Formula	Space group	Case	Theory	Remark	Result
amorphous SiO2 with 4.1 OH per nm²	-	reaction O-[C3H9Si]* + Ru(dmpd)2 → O-Ru(dmpd)* + [C3H9Si]dmpd (Ru(dmpd)2 = bis(2,4-dimethylpentadienyl)ruthenium) at a full inhibitor layer of (dimethylamino)trimethylsilane (bound by SiMe3(NMe2) + H* → SiC3H9* + C2H7N; 2.8 per nm²), 1.45 nm² cell, gas at 10 Pa	transition-state theory on optB88-vdW//r²SCAN+rVV10	not checked against measurements; from a constrained structure, not a true saddle; one patch of a glass that a learned potential made; the slab has a lower form; with estimated vibrations	log10 of the surface reaction rate constant relative to the adsorbed state, k in s⁻¹, T = 250 °C -31.3
unimolecular decomposition of VH₃(g) to VH₂(g) and H(g)	-	-	ωB97M-V//ωB97X-D3(BJ)	not checked against measurements	bond dissociation energy at 0 K 2.20 eV
Cu grain boundary diffusion along the Σ9 (221)[11̄0] symmetric tilt boundary in fcc Al	-	-	RPBE	the same calculation in r2SCAN missed its lab check	activation energy for diffusion along [11̄0] (including any defect formation energy) 0.44 eV; activation energy for diffusion along [114̄] (including any defect formation energy) 0.92 eV; activation energy in the easiest direction minus the bulk value -0.70 eV; segregation-corrected activation energy difference, Q_gb + E_seg − Q_bulk (easiest direction) -0.97 eV
bare (111) face of iridium	-	(dimethylamino)trimethylsilane adsorbed, 1.02 nm² surface unit cell	rev-vdW-DF2//r²SCAN+rVV10	this method missed its lab check on desorption	molecular adsorption energy, E(surface + molecule) − E(surface) − E(molecule) -1.08 eV
the aqueous cleavage of the Si-O bond of Si(OSiH3)2Cl-OSiH3 (a cluster model of SiO2) by OH⁻	-	3 further explicit waters, etchant at 1 mol/L, associative path	LC-ωPBE-D3(BJ)/SMD//B3LYP-D4	this method missed its lab check	largest free energy barrier at 25 °C measured from the reactants or any preceding minimum 65.4 kJ/mol; log10 of the per-bond transition state theory rate in s⁻¹ at 25 °C in 1 M etchant 1.3
elementary step cyclo[CH₂CH₂CH₂CHCH]* → cyclo[CH₂CH₂CHCHCH]* + H* on ScSi(010) (Sc/Si termination, lattice parameters c < a < b)	-	-	r²SCAN+rVV10//rev-vdW-DF2	the same calculation in rev-vdW-DF2 missed its lab check; the program warned about an electronic state	E_TS − E_IS, with the adsorbed reactant as initial state 0.73 eV; E_a,app (from the gas-phase reactant) -0.20 eV
amorphous InGaZnO4 of low density (5.24 g/cm³)	-	O atom (bonded to 2 In, 1 Ga and 1 Zn; 3.12 Å from the defect) at interstitial H (charge +1; as a hydroxyl; nearest metals Zn at 2.6 Å, Zn at 2.6 Å, In at 2.8 Å, In at 2.9 Å and Ga at 3.2 Å)	r2SCAN	such values missed their lab check; a learned potential made the glass	C_Q (e²qQ/h) of ¹⁷O 2.14 MHz; EFG asymmetry parameter η 0.21
amorphous In-Ga-Zn oxide (In:Ga:Zn = 3:1:2)	-	Zn atom (neighbours O at 1.92, 1.93, 2.01 and 2.07 Å; nearest metal Ga at 3.07 Å; 2.28 Å from the defect) at interstitial H (charge +1; as a hydroxyl; nearest metals Zn at 2.3 Å, Ga at 2.4 Å, Zn at 2.7 Å, In at 2.8 Å and Ga at 2.9 Å)	r²SCAN ΔSCF	not checked against measurements; a learned potential made the glass; without the cell's charged background, about 0.2 eV higher per unit of positive charge	Zn 2p chemical shift in binding energy, referenced to the average of all Zn sites in the defect-free film 0.48 eV
diamond-cubic Ge	Fd3̄m, No. 227	silver on a lattice site, overall spin moment 1 μB when the defect charge is 0, 2 μB when it is -1	DD-r²SCAN	the spin is unsure; from an extrapolated curve; such barriers missed their lab check, and real ones can be far lower	classical thermal barrier for hole capture from the 1D configuration-coordinate model, starting charge state -1 0.32 eV
dissociative ionization of gaseous InCl₂Br into InClBr + Cl⁺ + 2 e⁻ by electron impact	-	-	r²SCAN-D4//ωB97X-D3(BJ)	not checked against measurements	thermodynamic threshold (T = 0 K) 16.61 eV
amorphous Ga-Zn oxide (Ga:Zn = 1:1)	-	Zn atom (neighbours O at 1.94, 1.94, 1.98 and 2.15 Å; H at 1.87 Å; nearest metal Ga at 2.98 Å; 1.87 Å from the defect) at interstitial H (charge 0; as H on metal; nearest metals Zn at 1.8 Å, Zn at 1.9 Å, Zn at 3.0 Å, Ga at 3.2 Å and Zn at 3.3 Å)	r2SCAN	a learned potential made the glass; the structure isn't a minimum in HSE06; the isotropic part lacks core polarization; this form is never the stable one in HSE06	⁶⁷Zn isotropic hf coupling -45.4 MHz; smallest-magnitude principal value of the ⁶⁷Zn hyperfine tensor -31.5 MHz; intermediate-magnitude principal value of the ⁶⁷Zn hyperfine tensor -44.4 MHz; ⁶⁷Zn HFC tensor principal value of greatest magnitude -60.2 MHz
Al(CF₃)Cl⁻ + Cl dissociation channel of electron attachment to an isolated Al(CF₃)Cl₂ molecule	-	-	r²SCAN-D4//ωB97X-D3(BJ)	not checked against measurements	thermodynamic threshold (T = 0 K) 2.73 eV